Q: What does r²SCAN give for NiSSe in P2_13, #198?
A: The shear modulus is 61.6 GPa, the Young's modulus is 149 GPa, the Poisson ratio is 0.21, the density is 5.59 g/cm³, the hydrostatic bulk modulus is 84.3 GPa and the universal anisotropy index is 0.00.